First-principles data

ZnCaB<sub>2</sub> [R3m, no. 160] by PBEsol, harmonic -> lowest optical phonon at Γ (negative if imaginary) by PBEsol 135 cm⁻¹, highest phonon at Γ without the LO shift by PBEsol 562 cm⁻¹, lowest phonon among the waves that double the cell (negative if imaginary) by PBEsol 71 cm⁻¹, most imaginary phonon (negative, or 0 if there is none) by PBEsol 0 cm⁻¹, top of the phonon spectrum by PBEsol 743 cm⁻¹, mean phonon frequency by PBEsol 342 cm⁻¹
NbTaBaO<sub>6</sub> [Pc, no. 7] by r2SCANh -> formation energy -3.22 eV/atom
ZrLiNaF<sub>6</sub> [P-31m, no. 162] by r²SCAN -> net magnetic moment 0.00 μB/atom
Co<sub>2</sub>UB<sub>2</sub> [I4/mmm, no. 139] by r²SCAN -> calculated band gap 0.00 eV
KAlTe2 [C2/c] by r²SCAN -> electronic permittivity by r2SCAN 4.94
CuCs<sub>2</sub>PSe<sub>4</sub> [C2, no. 5] by r²SCAN -> electronic permittivity 4.69
BiTl<sub>2</sub>HgAu<sub>2</sub> [R3m, no. 160] by r²SCAN -> net magnetic moment 0.00 μB/atom
NiAcSi<sub>3</sub> [I4mm, no. 107] by r²SCAN -> phonon-limited resistivity at 300 K 14.1 μΩ cm
ZrHCl [R-3m, no. 166] by r²SCAN -> density 4.49 g/cm³, energy above competing phases 55 meV/atom, cohesive energy 4.35 eV/atom, states at Fermi level 0.28 per eV per atom
GaNa<sub>2</sub>KO<sub>3</sub> [Pnma, no. 62] by HSE -> calculated least direct gap 4.31 eV
TaO2(OH) [Ima2] by r2SCAN+D4 -> density 6.31 g/cm³, energy above competing phases 30 meV/atom
GaSnO<sub>4</sub>B [Pnma, no. 62] by r²SCAN -> volume 12.1 Å³/atom
NbRbO<sub>3</sub> [P4mm, no. 99] by at 0 K, r2SCAN -> largest clamped Pockels coefficient r 20.84 pm/V, clamped n³r in the best direction 147.0 pm/V, largest clamped n³r over the permittivity along the field 6.04 pm/V
AlScMgO<sub>4</sub> [P2<sub>1</sub>/m, no. 11] by r²SCAN -> volume 10.8 Å³/atom
SrRuN [P42/mmc] by r2SCAN+rVV10 -> formation energy -0.42 eV/atom
CsLiMoO4 [P3] by r2SCAN+U -> formation energy -2.19 eV/atom
ZrAl4C4 [P-3m1] by r2SCAN+rVV10 -> formation energy -0.40 eV/atom
GeOsSe [P2<sub>1</sub>/c, no. 14] by r2SCAN+rVV10 -> formation energy -0.16 eV/atom
ZnRbAsO<sub>4</sub> [P2<sub>1</sub>, no. 4] by r²SCAN -> net magnetic moment 0.00 μB/atom
CuYSi [P6<sub>3</sub>/mmc, no. 194] by linear response in PBEsol -> electron-phonon coupling λ 0.33
La<sub>2</sub>NI<sub>2</sub>Br [Ibam, no. 72] by r²SCAN -> electronic permittivity by r2SCAN 5.11
Hg<sub>2</sub>Sr<sub>2</sub>SeS<sub>3</sub> [Pm, no. 6] by HSE -> calculated least direct gap 3.47 eV, density 4.40 g/cm³, energy above competing phases 59 meV/atom
CuPd<sub>2</sub>Rb<sub>3</sub>Te<sub>2</sub> [C2/m, no. 12] by r²SCAN -> formation energy -0.64 eV/atom
CuLi<sub>3</sub>GeS<sub>4</sub> [P-42m, no. 111] by HSE -> calculated band gap 1.38 eV